The (10-10) surface of CoGa2Al6 [P-62m] (11.8 Å film) was studied in r2SCAN+rVV10, where its DOS near EF (about ±0.2 eV) equals 0.380 states/eV per atom.